First-principles data

Compound  Space group  Case  Method  Median photon energy hν for optical transitions [eV]
SrTaNO₂  Pmc2₁, #26  +2% uniaxial strain along [010]  TASK  7.641
Pb4SSe2Te  Cccm  -  MN12-SX  3.245